DFT results

Crystal, Space group, Case, Theory, Remark, Result
NiFe, No. 99, "Al substitutional on Fe (site 1 of 4), 25% Al", r2SCAN, -, density of states within about 0.4 eV of the Fermi level 0.656 states/eV per atom; spin polarisation near the Fermi level -52.40 %; net spin moment of the cell 10.55 μB; largest spin moment on one atom 2.983 μB
Ga2TeS, No. 160, "two-dimensional structure, 4 layers", PBEsol+D3, doubtful, ionization potential 5.6 eV
GeSi2C2Sn(100) surface, No. 119, 5.3 Å film, PET-OMAD-S (machine-learned potential), -, surface energy 1.5 J/m²
MgGeO2, No. 62, -, SevenNet-0 (machine-learned potential), -, volume 15 Å³ per atom
SiSn, No. 186, -, HSE06@PBE, -, theoretical smallest direct gap 0.683 eV
HfNbS4, P2/m, "sheet, 1 layer", LDA, doubtful: it includes the strain energy of another functional's geometry, formation energy -1.4 eV per atom
Hf2ZrTiO8, C222, -, PBE, -, formation energy -3.4 eV per atom
BaFe2PAs, No. 107, -, r2SCAN, -, density of states within about 0.4 eV of the Fermi level 0.640 states/eV per atom
HfSSe, No. 156, "two-dimensional structure, 3 layers", r2SCAN+rVV10, -, electron affinity 5.1 eV
vacancy-ordered double perovskite cesium hexachlorohafnate, -, "Se substitutional on Cl, 1 in 24", PBE, -, net spin moment of the cell 1 μB; largest spin moment on one atom 0.485 μB
MgCdZnTe3, No. 156, "In substitutional on Zn, 1 in 4", PBEsol, "doubtful: the moment doesn't fit the electron count, so bands are partly filled on this k-mesh", net spin moment of the cell 0.664 μB; largest spin moment on one atom 0.147 μB
MgTaNbO6(101) surface, No. 113, 8.4 Å film, PBEsol, -, electron affinity 4.9 eV